DFT results

[r2SCAN+rVV10] pristine TiN(100), tris(acetylacetonato)iridium adsorbed, A = 1.78 nm² per cell (remark: the adsorbed molecule has a nearly broken bond): nearest-neighbor distance from the molecule's O to surface Ti = 2.00 Å, nearest-neighbor distance from the molecule's Ir to surface N = 2.13 Å, nearest-neighbor distance from the molecule's C to surface Ti = 2.42 Å, adsorption-induced elongation of the molecule's longest-stretched Ir-O bond = 137 %, Bader net charge of the adsorbate = -1.69 e
[r2SCAN+rVV10] clean C54-TiSi2(001), H2O adsorbed on a full inhibitor layer of pyridine (bound by pyridine → C5H4N* + H*; 3.8 per nm²), A = 1.57 nm² per cell (remark: the slab has a lower form): nearest-neighbor distance from the molecule's O to surface Ti = 2.21 Å, Bader net charge of the adsorbate = -0.03 e